WRu<sub>3</sub>O<sub>8</sub> (C2/m), at 5 gigapascals | PBEsol+DMFT | long-time d-shell moment in the paramagnet (maximum over sites) 0.523 μB | largest instantaneous d-shell magnetic moment 1.571 μB | quasiparticle mass renormalisation 1.526
CrWF<sub>6</sub> (R-3) | PBEsol+DMFT (remark: doubtful: differences from other cells or methods may come from unequal k-meshes, smearings or other settings) | long-time d-shell moment in the paramagnet (maximum over sites) 3.898 μB | largest instantaneous d-shell magnetic moment 3.938 μB